Simulation summary

We ran PBEsol on Co1 Si1 V1 in Pnma ((010)-plane biaxial strain: +3%, cell clamped out of plane) and found that its calculated VBM–CBM gap is 0.00 eV.

We ran HSE06 on Bi2 O6 Sn1 Zr1 in R3 (applied [0001]–[1-100] shear of +1.5%) and found that its calculated VBM–CBM gap is 2.59 eV.

We ran HSE06+D3(BJ) on ordered Bi₂Se₁.₅Te₁.₅ in R-3m and found that its calculated VBM–CBM gap is 0.75 eV.

When Al3 Ca2 Mg1 Ni4 in P-4m2 (ε = +1.6% along [001], all other strain components zero) is calculated with r2SCAN, the calculated VBM–CBM gap is 0.00 eV.

We ran LDA on Ir1 O1 Pb6 in P-31m and found that its calculated VBM–CBM gap is 0.00 eV.

We ran HSE06 on Au1 Co1 Cu1 Ni2 in P4mm (remark: doubtful: the cell isn't fully relaxed) and found that its calculated VBM–CBM gap is 0.00 eV.

When Ag2 Be1 S1 Sn1 Te3 in P1 is calculated with PBEsol, the calculated VBM–CBM gap is 0.33 eV.

When Sr3Ga3Ge2NbO14 in P321 is calculated with PBEsol, the calculated VBM–CBM gap is 3.45 eV.

We ran HSE06 on As4 Nb2 Si4 Ta1 W1 in I4mm (same cell size and shape as TaWNb₂Si₄P₄) and found that its calculated VBM–CBM gap is 0.00 eV.

We ran r2SCAN on Co6 Hf1 Si6 Zr2 in C2/m and found that its calculated VBM–CBM gap is 0.00 eV.

When ordered Cd₀.₂₅Hg₀.₇₅Te in R3m is calculated with r2SCAN, the calculated VBM–CBM gap is 0.00 eV.

We ran r2SCAN on Bi4SnTe4 in C2/m (on the lattice of Y4SnTe4) and found that its calculated VBM–CBM gap is 0.00 eV.

When F5 K1 Mn1 Rb1 in Pmmm is calculated with HSE06, the calculated VBM–CBM gap is 3.00 eV.

We ran HSE12s on Ag3 Pt4 in R3 and found that its calculated VBM–CBM gap is 0.00 eV.

When LaNiAl in C2/m (+1.12% shear strain between [010] and [100]) is calculated with HSE06, the calculated VBM–CBM gap is 0.00 eV. Measurements on unstrained LaNiAl (phase not stated) find a band gap of 0 eV (a metal, no gap).

When WC-type niobium mononitride (applied [11-20]–[1-100] shear of +1.5%) is calculated with PBEsol, the calculated VBM–CBM gap is 0.00 eV. When unstrained NbN (phase not stated) is measured, the band gap is 0 eV (a metal, no gap).